Calculated properties

gaseous SnEt3Cl, name: chlorotriethyltin by binary-encounter-Bethe (BEB) theory on G0W0 levels//ωB97X-D3(BJ) (remark: not checked against measurements) -> total electron-impact ionization cross section at 70 eV 26.2 Å², total electron-impact ionization cross section at 100 eV 25.0 Å², total electron-impact ionization cross section at 200 eV 19.2 Å², total electron-impact ionization cross section at 500 eV 11.0 Å², total electron-impact ionization cross section at 1000 eV 6.58 Å²
a 6-atom Nb cluster on Al(111), unreacted with the surface by RPBE (remark: the same calculation in r2SCAN+rVV10 missed its lab check; a larger cell may hold a lower, longer shape; rests on an intact structure that is metastable against reacting with the surface) -> energy of the heaped or upright form less the flat-lying form 0.11 eV
amorphous InGaZnO4 of low density (4.75 g/cm³), O atom (neighbours Ga at 1.83 Å (which has 4 O), Ga at 1.96 Å (5 O), In at 2.10 Å (6 O)), defect-free, quenched sample 6, 1 eV broadening, energy scale calibrated to ZnO's measured peak by LAK with a full core hole on r2SCAN geometries (remark: such values missed their lab check; a learned potential made the glass) -> onset of the O K-edge absorption (where the cross-section reaches 0.25 Mb) 532.13 eV, centroid of the O K-edge absorption (over 528 to 548 eV) 538.62 eV, peak energy of the O K-edge absorption (1st of 3 peaks) 535.2 eV, peak energy of the O K-edge absorption (2nd of 3 peaks) 539.0 eV, peak energy of the O K-edge absorption (3rd of 3 peaks) 542.1 eV
polar orthorhombic (Pca21) HfO2 with Y on 9.38% of the cation sites and V on 9.38% of the cation sites, stress-free, one quasi-random Hf26Y3V3O64 cell, uniform polarization reversal with oxygen crossing the cation planes, through Pbcm by HSE06 on r2SCAN+rVV10 geometries -> theoretical band gap (at the transition state) 3.20 eV
bare Si0.5Ge0.5(100), with buckled dimers (p(2×2)), O atom (bonded to 2 Si of the surface) of reacted N2O (split into N2 (with no bond to the surface) and O (on Si)), coverage 0.82 per nm² by HSE06 ΔSCF on r2SCAN+rVV10 geometries (remark: not checked against measurements; one random arrangement of the alloy; other products may be lower) -> core-level O 1s binding-energy shift (relative to O bonded to N in gaseous N2O) -5.68 eV
Hf interstitial in a-Ti38B25N37, relaxed from the largest voids, mean over sites by RPBE on r2SCAN geometries (remark: not checked against measurements; a learned potential made the glass) -> solution energy (against bulk Hf) -1.06 eV
V adatom on Au(100) by RPBE (remark: the same calculation in r2SCAN+rVV10 missed its lab check on metal adatoms) -> adsorption energy from the free atom (negative if bound) -3.279 eV
amorphous InZnO_x (In/Zn = 1/1), O atom (bonded to 2 In and 2 Zn; 3.32 Å from the defect) at an O vacancy (charge +2; the missing O was bonded to 4 In; nearest metals In at 1.7 Å, In at 2.5 Å, In at 2.7 Å, In at 2.7 Å and Zn at 3.5 Å) by r2SCAN meta-GGA (remark: not checked against measurements; a learned potential made the glass; the structure isn't a minimum in HSE06; without the cell's charged background, about 0.2 eV higher per unit of positive charge; with the core hole its sign may differ) -> initial-state O 1s binding-energy shift (relative to its element's mean in the defect-free film) 0.40 eV, initial-state O 1s binding-energy shift (relative to the same atom without the defect) 0.11 eV
one Al atom on free-standing monolayer 1T-ZrS2 with one S vacancy in the upper face by r2SCAN+rVV10 (remark: this method missed its lab check) -> energy relative to an adatom on the pristine sheet (at its deepest site) -0.25 eV
amorphous In-Ga oxide (In:Ga = 2:1), O atom (bonded to 3 Ga; 2.60 Å from the defect) at an O vacancy (charge 0; the missing O was bonded to 2 In and 2 Ga; nearest metals Ga at 1.6 Å, Ga at 1.7 Å, In at 2.6 Å, In at 2.8 Å and Ga at 3.4 Å) by LAK on r2SCAN geometries (remark: such values missed their lab check; a learned potential made the glass; includes a lasting rearrangement of the glass) -> quadrupole coupling C_Q of ¹⁷O 4.92 MHz
oxidation of the Si-Si bond in the silicon cluster model SiH2(SiH3)-SiH3 by aqueous H2O2/NH3, 3 further explicit waters, etchant at 1 mol/L, its parts already together, an alternative to the lowest path found, multistep oxidation by ωB97M-V/SMD//B3LYP-D4 (remark: this method missed its lab check; rough, as a constrained structure stands in for a saddle) -> Gibbs energy barrier at 25 °C (largest rise from the reactants or any minimum reached first) 90.8 kJ/mol
intermediate IM2 in the Ta-O bond-breaking reaction of H2PO4⁻(aq) with the Ta2O5 model cluster TaO(OH)2-OTaO(OH)2, 3 further explicit waters, etchant at 1 mol/L, a path on which the metal first binds the new group; at this point: with the bond whole and a new group other than water on the metal by B3LYP-D4/C-PCM -> Ta-O distance (bond to the leaving group) 2.142 Å